Calculated properties

Calculations on ScZn2 [P63/mmc] with r²SCAN yield a plasma frequency of 3.23 eV, a rms Fermi velocity of 2.90 ×10⁵ m/s, a resistivity times mean free path of 14.8 ×10⁻¹⁶ Ω m², a lowest plasma frequency of 2.79 eV, a highest plasma frequency of 3.43 eV and a resistivity times mean free path along best axis of 13.7 ×10⁻¹⁶ Ω m².

Calculations on Cu2PdSiSe4 [I-42m] with r²SCAN yield a nearest neighbours (Si–Se) of 2.29 Å, a nearest neighbours (Cu–Se) of 2.40 Å and a nearest neighbours (Pd–Se) of 2.51 Å.